Calculated properties

Crystal  Symmetry  System  Theory  Remark  Result
SiO2 film on the Si(111) substrate in model 2  -  O atom (bonded to 2 Si at 1.60 to 1.62 Å with an angle of 159°; 3.9 Å from the defect's centre; 1.9 Å into the amorphous SiO2 from the interface) at a Si dangling bond (backed by three Si, a centre of the Pb family) (charge -1; 0.6 Å into the Si from the interface) in a stack  HSE06 hybrid DFT  one small model of the interface  q_O (IAO, ground state) -0.91 e
hexagonal CoSn  P6/mmm  structure type CoSn, shear plane (0001), shear direction [-12-10], other σij = 0  DFT (PBEsol)  -  true shear stress at a shear strain of 1.4% 1.10 GPa; true shear stress at a shear strain of 3.5% 2.73 GPa; true shear stress at a shear strain of 7% 5.28 GPa; true shear stress at a shear strain of 10.5% 7.52 GPa; true shear stress at a shear strain of 14% 9.39 GPa; true shear stress at a shear strain of 17.5% 10.8 GPa
amorphous ternary oxide containing indium and gallium in a mole ratio of 3 to 1  -  O atom (bonded to 3 In and 1 Ga; 3.62 Å from the defect) at interstitial H (charge -1; as H on metal; nearest metals In at 1.7 Å, In at 2.1 Å, In at 2.9 Å, Ga at 3.0 Å and In at 3.6 Å)  r2SCAN meta-GGA  not checked against measurements; a learned potential made the glass; usually not the lowest form at this charge; includes a lasting rearrangement of the glass; without the cell's charged background, about 0.2 eV higher per unit of positive charge; with the core hole its sign may differ  initial-state contribution to the O 1s binding energy shift from the average over O atoms in the defect-free film 0.22 eV; initial-state chemical shift of the O 1s XPS binding energy from the same atom's defect-free value 0.19 eV
Al-terminated D0₂₃-ZrAl3(110) with adsorbed Al(N(CH3)2)(CH3)2  -  -  RPBE//rev-vdW-DF2  the same calculation in rev-vdW-DF2 missed its lab check; some starts fell apart, so it may be short-lived  adsorption energy, with more negative values meaning stronger binding -0.79 eV; formation energy w.r.t. Al(s) + CH4(g) + NH3(g) + H2(g) 2.61 eV
amorphous ternary oxide containing indium and gallium in a mole ratio of 1 to 5  -  O atom (bonded to 1 In and 2 Ga; 3.09 Å from the defect) at an O vacancy with one H 2.9 Å away (charge -1; as H on metal; the missing O was bonded to 4 Ga; the metals nearest to the vacant site are Ga at 1.4 Å, Ga at 1.5 Å, Ga at 2.4 Å, Ga at 3.5 Å and Ga at 3.8 Å)  r2SCAN meta-GGA  not checked against measurements; a learned potential made the glass; metals trap two of the electrons, and in HSE06 such forms are almost never as stable as charge +1; without the cell's charged background, about 0.2 eV higher per unit of positive charge; with the core hole its sign may differ  initial-state contribution to the O 1s binding energy shift from the average over O atoms in the defect-free film 0.07 eV; initial-state chemical shift of the O 1s XPS binding energy from the same atom's defect-free value -0.22 eV
elementary step HCHO* → HCO* + H* on CO-covered Rh(111) with 9.9 preadsorbed CO per nm²  -  periodic surface cell of 1.01 square nanometres  optB88-vdW//rev-vdW-DF2  not checked against measurements  surface reaction energy ΔE, each adsorbate in its own cell -0.15 eV
3C-SiC:Pb (F-43m, 1.56% of Si sites, [Pb] = 7.6×10²⁰ cm⁻³)  -  neutral dopants arranged periodically, fixed undoped r2SCAN cell, without spin-orbit interaction  TASK on r2SCAN geometries  not checked against measurements  doping-induced shift of the lowest VBM-derived level -0.357 eV; VBM spectral weight (lowest split component) 11 %; energy of the second-lowest VBM-derived level in the doped crystal relative to the undoped VBM 0.045 eV; spectral weight of the second-lowest sublevel of the split valence band edge 87 %
the reactant complex of the gas-phase protolysis Rh(CH2CHCH2)(CO)2 + PH3 → Rh(PH2)(CO)2 + CH3CHCH2  -  singlet  ωB97X-D3(BJ)  -  entropy relative to the separated reactants at 298 K and 1 bar -150.3 J/(mol K); sum of Hirshfeld charges on the atoms of the first reactant -0.09 e
clean MgO(100) slab  -  O atom (in C5HF6O2; bonded to C, and to Mg of the surface; accepting an H bond from O; one of 2 alike) of reacted hexafluoroacetylacetone (enol) (split into C5HF6O2 (on Mg) and H (on O)), adsorption density 0.71 nm⁻²  r2SCAN ΔSCF on r2SCAN+rVV10 geometries  its lab check passed, but had no case like this; other products may be lower  O 1s XPS shift due to initial-state effects, measured from the substrate's own peak 2.54 eV
H-terminated Ge(111) (one H per surface Ge atom)  -  etch step (*Ge)GeH3 + H2O(g) → *GeH + GeH3(OH)(g) (H2O breaking the last Ge-Ge back bond), lateral cell size: 1.25 nm²  HSE06-D3(BJ)//r2SCAN+rVV10 with a CCSD(T) cluster correction  not checked against measurements  initial-state adsorption energy Ead (negative for binding) -0.11 eV; reaction energy from separated reactants to separated products 0.59 eV; reaction energy from separated reactants to adsorbed products 0.31 eV; desorption energy of the gas-phase product 0.27 eV
amorphous ternary oxide containing gallium and zinc in a mole ratio of 1 to 2  -  O atom (bonded to 1 Ga and 2 Zn at 1.82 to 1.93 Å), pristine structure from quench run 7  LAK on r2SCAN geometries  such values missed their lab check; a learned potential made the glass  nuclear quadrupole coupling constant C_Q of ¹⁷O 4.70 MHz
splitting of adsorbed Al(CH3CH(CH2)CH3)Cl2 into surface-bound Al(CH3CH(CH2)CH3)Cl and one chlorine adatom on the Al/Ru-terminated (110) face of RuAl  -  -  r2SCAN+rVV10//rev-vdW-DF2  the same calculation in rev-vdW-DF2 missed its lab check; the slab's lower magnetic state isn't used  Ea from the adsorbed reactant 0.24 eV; transition-state energy referenced to the vapour-phase reactant -2.65 eV